compound & case & theory & remark & result \\
\hline
a Ge dangling bond (backed by two Si and one Ge) with B in place of the Ge near the interface of SiO2 on relaxed Si0.25Ge0.75(001) & 1.4 Å into the Si0.25Ge0.75 from interface 1 & HSE06 hybrid DFT & one site in one model; not checked against measurements & passivation reaction energy (negative if exothermic) exchanging atoms with α-rhombohedral B and Ge (Fermi level at mid-gap of Si0.25Ge0.75) 0.58 eV \\
Ge dangling bond (backed by three O) with B in place of the Ge near the interface of GeO2 on Ge(001) & 3.6 angstroms inside the GeO$_2$ (amorphous) from interface 2 & r2SCAN meta-GGA & one site in one model; a nearby site is lower; a lower state of another sort isn't counted; not checked against measurements & passivation reaction energy (negative if exothermic) exchanging atoms with α-rhombohedral B and Ge (Fermi level at mid-gap of Ge) -3.39 eV \\